1. gas-phase dissociative ionization e⁻ + AlCl2(NMe3) → AlCl2 + NMe3⁺ + 2 e⁻: ωB97M-V//ωB97X-D3(BJ) (remark: not checked against measurements) thermochemical threshold at 0 K 9.09 eV
2. dissociative electron capture by gaseous AlF3 to give AlF2⁻ and atomic fluorine: PBE0-D3(BJ)//ωB97X-D3(BJ) (remark: not checked against measurements) thermochemical threshold at 0 K 4.46 eV
3. gas-phase reaction e + ZnHF → ZnF + H⁺ + 2e: PBE0-D3(BJ)//ωB97X-D3(BJ) (remark: not checked against measurements) thermochemical threshold at 0 K 16.95 eV
4. process e⁻ + In(NCO)2 → In(NCO) + NCO⁻ (dissociative attachment, gas phase): r2SCAN-D4//ωB97X-D3(BJ) (remark: not checked against measurements) thermochemical threshold at 0 K -1.53 eV
5. gas-phase DEA channel SeO(OH) + e⁻ → SeO⁻ + OH: r2SCAN-D4//ωB97X-D3(BJ) (remark: not checked against measurements) thermochemical threshold at 0 K 1.20 eV
6. gas-phase dissociative electron attachment e⁻ + WPhF5 → WPhF4 + F⁻: B2GP-PLYP-D3(BJ)//ωB97X-D3(BJ) (remark: not checked against measurements) thermochemical threshold at 0 K 0.74 eV
7. gas-phase DEA reaction TiCl3(OSiH3) + e⁻ → TiCl2(OSiH3) + Cl⁻: r2SCAN-D4//ωB97X-D3(BJ) (remark: not checked against measurements) thermochemical threshold at 0 K 0.70 eV
8. the gas-phase ion-pair formation e⁻ + SbH2(NEtMe) → SbH2⁻ + NEtMe⁺ (rearranged) + e⁻: B2GP-PLYP-D3(BJ)//ωB97X-D3(BJ) (remark: not checked against measurements) thermochemical threshold at 0 K 5.96 eV
9. gas-phase reaction e + PbBr3 → PbBr2 + Br⁺ + 2e: CCSD(T)//ωB97X-D3(BJ) (remark: not checked against measurements) thermochemical threshold at 0 K 12.41 eV
10. gas-phase ion-pair formation e⁻ + GaMe2(nBu) → GaMe2⁺ + nBu⁻ + e⁻: PBE0-D3(BJ)//ωB97X-D3(BJ) (remark: not checked against measurements) thermochemical threshold at 0 K 9.01 eV
11. dissociative electron capture by gaseous ReBr5 to give ReBr4⁻ and atomic bromine: PBE0-D3(BJ)//ωB97X-D3(BJ) (remark: not checked against measurements) thermochemical threshold at 0 K -1.30 eV
12. gas-phase dissociative ionization e⁻ + AlH3(py) → AlH3⁺ + pyridine + 2 e⁻, py: pyridine: B2GP-PLYP-D3(BJ)//ωB97X-D3(BJ) (remark: not checked against measurements) thermochemical threshold at 0 K 11.59 eV
13. gas-phase ion-pair dissociation e⁻ + MoOCl → MoO⁺ + Cl⁻ + e⁻: r2SCAN-D4//ωB97X-D3(BJ) (remark: not checked against measurements; a ground state's spin is unsure) thermochemical threshold at 0 K 8.82 eV
14. gas-phase reaction e + MoH2F4 → MoH2F3 + F⁺ + 2e: ωB97M-V//ωB97X-D3(BJ) (remark: not checked against measurements) thermochemical threshold at 0 K 20.99 eV
15. gas-phase reaction e + NbOF → NbF + O⁺ + 2e: PBE0-D3(BJ)//ωB97X-D3(BJ) (remark: not checked against measurements) thermochemical threshold at 0 K 21.09 eV
16. gas-phase dissociative electron attachment e⁻ + Nb(NtBu)F3 → Nb(NtBu)F2 + F⁻: ωB97M-V//ωB97X-D3(BJ) (remark: not checked against measurements) thermochemical threshold at 0 K 2.81 eV